DFT results

At the PET-OMat-S (machine-learned potential) level, the (112̄0) face of CrAgS₂ in R3m (5.2 Å film) shows a specific surface energy of 0.57 J/m2. At the LDA level, a sheet of MnBi2P2I2 in R-3m (2 layers) (remark: doubtful) shows a DOS within ~0.2 eV of EF of 0.187 states/eV per atom and a degree of spin polarisation around EF of -15.67 %. At the AM05 level, Al3Ga3As4Sb2 in Cm shows a volume per atom of 25.1 Å³ per atom. According to PBE, the (100) face of NiPtSi₂ in Pmn2₁ (7.0 Å film) has a mean distance to the closest neighbouring atom of 2.324 Å, a vertical distance between the film's topmost and bottommost nuclei of 5.286 Å and a shortest interatomic distance d_min of 2.248 Å. According to PW91, a Bi-for-Ge substitution (Bi_{Ge}) (site 1 of 3) in ordered Ge₀.₃₇₅Si₀.₆₂₅ in P1 (1 in 12) (remark: doubtful: it includes the strain energy of another functional's geometry) has a substitution energy of 1.55 eV. At the PBEsol+D3(BJ) level, an As-for-Te substitution (As_{Te}) (site 1 of 4) in ordered In₀.₂₅Ga₀.₇₅Te in P3m1 (6.25% As) (remark: doubtful) shows a total magnetization of the cell of 0.000 Bohr magnetons and a max. atomic spin moment ms of 0.000 Bohr magnetons. At the MACE-MPA-0 (machine-learned potential) level, ordered EuHg₀.₅Cd₀.₅ in I4/mmm shows a volume per atom of 30.6 Å³ per atom. According to rev-vdW-DF2, Ga4Te2SeS in Cm has a formation energy from the elements of -0.44 eV atom⁻¹. At the PBE level, Ni₃Pt₅Ge₂Si₆ in Pm shows a lattice constant a of 8.099 Å, a lattice parameter b of 3.574 Å and a unit cell dimension c of 8.125 Å. At the SCAN level, a Te-for-As substitution (Te_{As}) in ZnNaAs in P4/nmm (under +2.25% of biaxial strain in the (001) plane, 25% Te) shows a theoretical largest energy gap near the Fermi level of 0.772 eV and a theoretical gap between the highest occupied and lowest unoccupied levels of 0.000 eV. At the PBE level, the (100) surface of MnAs in Pnma (8.1 Å film) (remark: doubtful: it includes the strain energy of another functional's geometry) shows a specific surface energy of 1.54 J/m2. Experiment gives GaS (P63/mmc) an ionisation energy of 6.5 eV. According to PBE+D3(BJ), an atomically thin sheet of β-GaS in P6₃/mmc (2 layers) has an ionization potential (IP) of 5.95 eV.